According to HSE06 hybrid DFT, a silicon self-interstitial (Siᵢ) in 4H-silicon carbide in #186 (4H polytype, charge +1, spin 1/2, about C1 symmetry, nucleus: Si with 4 C at 1.87 to 1.89 Å, 2.93 Å from the atom with the most spin) (remark: this charge is never the stable one; probably depends on the cell's size; sensitive to the k-mesh; rough, as it's sensitive to the k-mesh; the isotropic part lacks core polarization) has a principal ²⁹Si hyperfine value (smallest in size) of -40.2 MHz, a principal ²⁹Si hyperfine value (middle in size) of -40.5 MHz and a principal ²⁹Si hyperfine value (largest in size) of -44.0 MHz.